{"compound": "Ba2MgS2I2", "space_group": "I4/mmm", "method": "r²SCAN", "m_e* [m_0]": 0.51}
{"compound": "Cu3NbSeTe3", "space_group": "R3m, rhombohedral", "method": "GGA-PBEsol", "m_e* [m_0]": 0.96}
{"compound": "NbV3O10", "space_group": "Pm, monoclinic", "method": "rVV10", "m_e* [m_0]": 2.63}
{"compound": "Li2BaCdSb2", "space_group": "C2/m", "method": "r²SCAN", "remark": "doubtful: the gap is so narrow that the bands may be inverted", "m_e* [m_0]": 0.35}
{"compound": "Mg3Al2Se6", "space_group": "R3, rhombohedral", "method": "rSCAN", "m_e* [m_0]": 0.25}
{"compound": "ScSb2O4Cl", "space_group": "P4/mmm, tetragonal", "method": "r²SCAN", "m_e* [m_0]": 0.28}
{"compound": "AsPO2F6", "space_group": "P-1, triclinic", "method": "SG4", "m_e* [m_0]": 1.20}
{"compound": "MoIn2SbO8", "space_group": "Cmmm, orthorhombic", "method": "r2SCAN-L", "remark": "not the ground state", "m_e* [m_0]": 0.70}
{"compound": "Na2SnGeCl6", "space_group": "R3, rhombohedral", "method": "mBEEF", "m_e* [m_0]": 1.26}
{"compound": "In5Ga2As7", "space_group": "I-4m2, tetragonal", "method": "HSE", "m_e* [m_0]": 0.03}
{"compound": "ZnIn4P4S", "space_group": "R3m", "method": "HSE", "m_e* [m_0]": 0.11}
{"compound": "Mg6TiO8", "space_group": "Fm-3m, cubic", "method": "GGA-PBEsol", "remark": "doubtful", "m_e* [m_0]": 2.73}
{"compound": "Cd2Pb2SSe3", "space_group": "P3m1", "method": "HSE12", "m_e* [m_0]": 0.57}
{"compound": "KTlO2", "space_group": "P-3m1, trigonal", "method": "rMGGAC", "m_e* [m_0]": 0.34}
{"compound": "NaCd2GaO4", "space_group": "I-42m, tetragonal", "method": "vdW-DF3-opt2", "m_e* [m_0]": 0.18}
{"compound": "In7P4As3", "space_group": "R3m", "method": "EV93", "m_e* [m_0]": 0.06}